Computed values

Q: What does r²SCAN give for CuS4YZr (space group Imma)?
A: The mean Bader basin volume (Y) is 14.0 Å³, the mean Bader basin volume (Cu) is 15.0 Å³, the mean Bader basin volume (Zr) is 12.7 Å³ and the mean Bader basin volume (S) is 27.6 Å³.